DFT results

Calculations on the LaAlO3–YGaO3 heterointerface, coherently strained to (001)-oriented YGaO3 with a dielectric-dependent hybrid + SOC yield a VBO (LaAlO3 relative to YGaO3) of 0.226 eV, a calculated band gap of LaAlO3 of 5.652 eV and a calculated band gap of YGaO3 of 6.492 eV.

With hybrid DFT (HSE06), we obtain for Be in place of Ga at the interface of NiAl(001) on GaAs(001) (1.56×10¹⁴ per cm²) (remark: the reference site may not be converged; a lone dopant may differ; an idealized interface; the same calculation in r2SCAN failed its lab check on Si and Ge) an impurity segregation energy (interface minus bulk GaAs) of -0.54 eV.